Computed values

(101)-oriented alpha-cristobalite SiO<sub>2</sub> with 4.9 Q3 Si-OH surface sites per nm², band of the Si-O stretch of O bonded to Al and Si (mixed with the bend of OH bonded to Al and Si; one mode per cell) at the reacting site after the step O-SiMe3* + AlMe2(OiPr) → O-AlMe(OiPr)* + SiMe4 (earlier: SiMe3(NMe2) binds at O-H and loses NMe2 as HNMe2), 1.6 nm² supercell
functional: PBEsol
remark: the product may have lower forms
mean length of the stretching bonds: 1.595 Å

bare Mo(110), one impact of a neutral 25 eV Xe atom, incident along the normal, aimed at a point 0.1 Å from the highest Mo atom, on a line that passes 0.10 Å from Mo at the top and 1.47 Å from Mo 2.1 Å below the top, slab at 0 K, depths below the host's highest atom, negative above it
functional: r2SCAN molecular dynamics
remark: the total energy wasn't well conserved; one trajectory, not a mean
kinetic energy of the slab (at 450.8 fs): 3.37 eV
kinetic energy of the slab (at 534.8 fs): 4.21 eV

a single Fe adatom at a close-packed step of Rh(100)
functional: transition-state theory on RPBE with PBEsol's prefactor
remark: the same calculation in r2SCAN+rVV10 missed its lab check on barriers
rate per path of descending the step by a hop (25 °C): 6.3e-07 s⁻¹
rate per path of descending the step by a hop (100 °C): 0.0037 s⁻¹
rate per path of descending the step by a hop (250 °C): 75 s⁻¹
rate per path of descending the step by a hop (400 °C): 18000 s⁻¹

In<sub>2</sub>O<sub>3</sub>:Mo (Ia-3, [Mo] = 9.5×10²⁰ cm⁻³, 3.12% of In sites), periodic neutral impurity centers of point group -3, first coordination shell of 6 O, pristine r2SCAN lattice vectors, non-SOC calculation
functional: LAK on r2SCAN geometries
remark: not checked against measurements; another form is close in energy, and other methods may prefer it; dopant states pin the Fermi level, so the carrier count is an estimate
shift of the valence band edge on doping (aligned at the host's cores): -0.024 eV
spectral weight kept by the valence band edge: 92 %
share of the valence band edge on Mo: 0.2 %
spin splitting of the valence band edge (minority minus majority): 0.013 eV
shift of the conduction band edge on doping (aligned at the host's cores): 0.058 eV
spectral weight kept by the conduction band edge: 81 %

amorphous ternary oxide containing indium and gallium in a mole ratio of 2 to 1, O atom (bonded to 4 In; 3.25 Å from the defect) at an O vacancy (charge 0; the missing O was bonded to 3 In; nearest metals In at 1.7 Å, In at 2.0 Å, In at 2.2 Å, In at 3.2 Å and In at 3.3 Å)
functional: r2SCAN
remark: not checked against measurements; a learned potential made the glass; with the core hole its sign may differ
initial-state O 1s binding-energy shift (relative to its element's mean in the defect-free film): 0.16 eV
initial-state O 1s binding-energy shift (relative to the same atom without the defect): 0.04 eV

HfZrO4 [Pc], Cr on Hf's site, polar orthorhombic phase, Hf and Zr in alternate (001) planes, charge 0, spin 1, about C1 symmetry, nucleus: Hf with 7 O at 2.03 to 2.40 Å, 3.48 Å from the atom with the most spin
functional: PBEsol on HSE06 geometries
remark: hardly checked against measurements for such a metal; the isotropic part lacks core polarization
isotropic ¹⁷⁷Hf hyperfine coupling a: 1.42 MHz
axial ¹⁷⁷Hf hyperfine coupling b (A∥ = a + 2b): 0.14 MHz

ZrSi<sub>2</sub> [Cmcm], Mg diffusing by the vacancy mechanism, substitutional on the Si site, bound to V_Si, lattice parameters c < a < b
functional: r2SCAN
remark: this method missed its lab check
activation energy of diffusion at a fixed vacancy concentration: 1.36 eV

peracetic acid oxidation of the Si–H bond of the Si model cluster SiH<sub>2</sub>(SiH<sub>3</sub>)–H in aqueous solution, extra explicit H2O: 3, etchant: 1 mol/L, mechanism: one-step oxidation
functional: DLPNO-CCSD(T)/CBS//B3LYP-D4 plus ωB97M-V/SMD solvation
remark: this method missed its lab check; another saddle is lower in this method
Gibbs energy barrier at 25 °C (largest rise from the reactants or any minimum reached first): 139.6 kJ/mol
log10 of the Eyring rate per bond in s⁻¹ (25 °C, 1 mol/L of etchant): -11.7

amorphous 1:1:2 indium-gallium-zinc oxide, Zn atom (bonded to 4 O at 1.82 to 2.08 Å), undefected host, quenched structure no. 8
functional: r2SCAN with semicore states
remark: such values missed their lab check; a learned potential made the glass
quadrupole coupling C_Q of ⁶⁷Zn: -25.1 MHz

theta-Al<sub>2</sub>O<sub>3</sub>, diffusion of interstitial Pd, path: the lowest for long-range travel along one line, charge 0
functional: r2SCAN
remark: not checked against measurements
migration barrier at a hydrostatic volume change of -1.5%: 0.260 eV
migration barrier at a hydrostatic volume change of +1.5%: 0.308 eV
migration barrier at -2% biaxial strain in the (001) plane: 0.264 eV
migration barrier at +2% biaxial strain in the (001) plane: 0.315 eV
migration barrier at -1% strain under uniaxial stress along [100]: 0.290 eV
migration barrier at +1% strain under uniaxial stress along [100]: 0.282 eV

reaction Ru(Me-amd)2(CO)2* → Ru(Me-amd)2(CO)* + CO* on Ru(10-15) precovered with 11.8 H per nm², 1.69 nm² cell, Me-amd: N,N'-dimethylacetamidinate
functional: rev-vdW-DF2
remark: this method missed its lab check on clean surfaces' barriers; DFT didn't follow the whole path
energy of the transition state less that on the clean surface, both relative to the gas: 1.41 eV

cleavage of RuO<sub>4</sub>* into RuO<sub>3</sub>* and O* on CsCl-structured RuSi(110) with Ru/Si termination and 6.2 preadsorbed Cl per nm², 0.97 nm² surface supercell
functional: harmonic transition-state theory on RPBE//rev-vdW-DF2
remark: the surface itself rearranges; the layer rearranges into a higher form than its reference, and a lower one may exist; the saddle has no imaginary mode on a rigid slab; the search may have missed a lower arrangement of the layer; may be too fast, as any rise to the separated fragments isn't counted
log10 of the forward rate constant in s⁻¹ (200 °C): 12.8
log10 of the forward rate constant in s⁻¹ (300 °C): 12.9
log10 of the forward rate constant in s⁻¹ (400 °C): 12.9

amorphous 5:1:6 indium-gallium-zinc oxide, O atom (of a hydroxyl; neighbours Zn at 1.94 Å (which has 4 O), In at 2.13 Å (3 O); H at 0.979 Å; 0.98 Å from the defect) at interstitial H (charge -1; as a hydroxyl; nearest metals Zn at 2.6 Å, In at 2.7 Å, Ga at 2.8 Å, Zn at 2.8 Å and In at 2.8 Å)
functional: LAK ΔSCF on r2SCAN geometries
remark: a learned potential made the glass; it may ionize in a larger cell; metals trap two of the electrons, and in HSE06 such forms are almost never as stable as charge +1; without the cell's charged background, about 0.2 eV higher per unit of positive charge
core-level O 1s binding-energy shift (relative to its element's mean in the defect-free film): 0.88 eV

monoclinic HfO<sub>2</sub> [P2<sub>1</sub>/c], Nb-on-Hf substitution paired with a Sc-on-Hf substitution, charge +1, spin 1/2, about C1 symmetry, nucleus: O with 3 Hf at 2.05 to 2.20 Å, 2.61 Å from the atom with the most spin
functional: HSE06
isotropic ¹⁷O hyperfine coupling a: -16.4 MHz
axial ¹⁷O hyperfine coupling b (A∥ = a + 2b): -13.9 MHz
quadrupole coupling eQVzz/h of ¹⁷O: -1.89 MHz
field-gradient asymmetry η: 0.80
net spin on the atom (in its Voronoi cell): 0.080 electrons
net s spin on the atom (in its PAW sphere): 0.003 electrons

reaction Hf(NH3)Cp2Cl2* → Hf(NH3)Cp2Cl* + Cl* on Hf/N-terminated HfN(100)
functional: r2SCAN+rVV10//rev-vdW-DF2
remark: this method puts whole depositions too far uphill
reaction energy (each species adsorbed separately): -0.55 eV

isolated TiO<sub>2</sub>(101) slab of 6 cation layers cleaved from bulk anatase (I41/amd), 2×1 cell, bare, 1 Sr_Ti + 1 V_O per 39 Å² cell, dopants in the second cation layer
functional: one-shot HSE06 on r2SCAN+rVV10 orbitals and geometries
remark: the same calculation in r2SCAN+rVV10 missed its lab check
segregation energy from the film's middle (negative if favorable): -0.835 eV per Sr

perovskite SrZrO3 with 1 La for Sr and 1 Li for Sr in 8 formula units, lowest arrangement found, stress-free, space group Pm, pseudocubic axes a ≤ b ≤ c
functional: r2SCAN+rVV10
remark: not checked against measurements
lattice constant a: 4.079 Å
lattice constant b: 4.087 Å
lattice constant c: 4.089 Å
volume per formula unit: 68.16 Å³
mean bond angle at the anions that join octahedra: 153.2 degrees
largest deviation of a cell angle from 90°: 0.8 degrees

clean GaSb(110), reaction InCl(g) → InCl* (adsorption of a growth species), 1.58 nm² cell
functional: r2SCAN+rVV10
remark: not checked against measurements
adsorption energy (negative if bound): -1.58 eV

3R-MoS<sub>2</sub> [R3m], C at an interstitial site
functional: DD-RSH-CAM
remark: a lower state may be missing; this method missed its lab check
transition level above valence band (0/-1): 0.57 eV
transition level below conduction band (0/-1): 0.75 eV
transition level above valence band (-1/-2): 1.00 eV
transition level below conduction band (-1/-2): 0.32 eV

W [Im-3m], Ar at an interstitial site, at 1 bar Ar, assuming no compound formation
functional: r2SCAN
remark: not checked against measurements; the small cell strains the interstitial, raising its energy
log10 of the solubility in Ar atoms per host atom (100 °C): -215.4
log10 of the solubility in Ar atoms per host atom (400 °C): -122.4
log10 of the solubility in Ar atoms per host atom (800 °C): -79.3

clean (10-10) surface of wurtzite ZnO, surface Zn atom (bonded to 3 O, and to N of the adsorbate; 0.3 Å above the adsorbate-free surface's top heavy atom) beside the adsorbed product of the step SiH3* → SiH2* + H* (earlier: SiH3(NiPr2) dissociates at its bond to NiPr2), surface concentration Γ = 0.75 nm⁻²
functional: PBEsol ΔSCF on r2SCAN+rVV10 geometries
remark: its lab check passed, but had no case like this; the product may have lower forms
core-level Zn 2p3/2 binding-energy shift (relative to the substrate's own line): 0.74 eV

4H-SiC [P63mc], interstitial Ir, 4H polytype, charge +1, atom: C with 2 Si at 1.77 to 1.85 Å and 1 Ir at 1.83 Å, 1.8 Å from the defect
functional: r2SCAN
Bader charge of C (ground state): -1.54 e
change in the Bader charge of C (from the perfect crystal): 1.19 e

amorphous 3:2:1 indium-gallium-zinc oxide, Ga atom (bonded to 5 O; 2.93 Å from the defect) at interstitial H (charge -1; as H on metal; nearest metals In at 1.8 Å, Ga at 2.4 Å, Ga at 2.9 Å, In at 2.9 Å and Zn at 3.0 Å)
functional: LAK on r2SCAN geometries
remark: such values missed their lab check; a learned potential made the glass; usually not the lowest form at this charge
quadrupole coupling C_Q of ⁷¹Ga: 12.6 MHz

reaction Pt(CH3)2(CO)2* → Pt(CH3)(CO)2* + CH3* on Si-terminated PtSi(011) (axes b < a < c) precovered with 5.7 Cl per nm², 1.58 nm² surface supercell
functional: optB88-vdW//rev-vdW-DF2
remark: the same calculation in rev-vdW-DF2 missed its lab check on clean surfaces' barriers; the surface itself rearranges
activation barrier from the adsorbed reactant: 1.86 eV